Computed values

α-cristobalite SiO<sub>2</sub>(101) surface with 4.9 single silanol groups per nm², band of the Si-O stretch of OH bonded to Si (mixed with the motion of the slab's own bonds; the higher in wavenumber of 2 such; one mode per cell) at the reacting site before the step O-HfI3* + H2O → O-HfI2(OH)* + HI (earlier: HfI4 binds at O-H and loses I as HI), 1.6 nm² surface cell by rev-vdW-DF2 (remark: not checked against measurements) -> infrared intensity (per cell, field normal to the surface) 0.0 km/mol